First-principles data

Formula, Case, Functional, Distance between the N-Ta neighbours that the load stretches most (at the highest stress) [Å], "Maximum cavity radius at peak stress, measured to the closest nucleus [angstrom]", Largest lateral slip between neighbouring atoms at the highest stress [angstrom]
(0001) twin boundary in WC-type TaN, "tensile loading along the GB normal, 0 K, lateral cell constrained, 16 sites, minimum in-plane width 2.9 Å, GBs 11 Å apart, E_cut = 520 eV, strain referred to the clean bicrystal length", r2SCAN meta-GGA, 2.51, 1.9, 0.0